When beta-MoB (Cmcm, orthorhombic) ([010] axis strained by +1.6%, remaining dimensions unchanged) is calculated with r2SCAN meta-GGA (remark: doubtful: the k-mesh, or the interpolation on it, may be too coarse), the DOS within ~0.2 eV of E_F is 0.450 states/eV per atom and the average v_F is 5.838 10⁵ m/s.

We ran DFT (PBEsol) on Hf3VRh4 (I4/mmm, tetragonal) and found that its mean atomic volume is 16.1 Å3/atom.